DFT results

[HSE06 with spin-orbit coupling where it matters, averaged at 300 K] TlPbF3 [Pm-3m]: direction-averaged hole mass from HSE06 = 0.33 m_0
[HSE06 with spin-orbit coupling where it matters, averaged at 300 K, over all directions] Zn2CdMgTe4 [Pm], carriers: both: direction-averaged hole mass from HSE06 = 0.48 m_0
[HSE06 with spin-orbit coupling where it matters, averaged at 300 K] tetragonal perovskite SnTiO3 [P4mm]: direction-averaged hole mass from HSE06 = 0.54 m_0
[HSE06 with spin-orbit coupling where it matters, averaged at 300 K] HgBeTe2 [I-42d], carriers: both: direction-averaged hole mass from HSE06 = 0.45 m_0